{"formula": "ZrS2I2", "sg": "C2/m", "case": "two-dimensional (2D) nanosheet, 4-layer slab", "xc": "r2SCAN+D3(BJ)-ATM", "EA [eV]": 4.62}
{"formula": "magnesium vanadium chloride (MgV2Cl6)", "sg": "C2/m", "case": "two-dimensional (2D) nanosheet, 1 layer thick", "xc": "rVV10", "remark": "not the ground state", "EA [eV]": 3.41}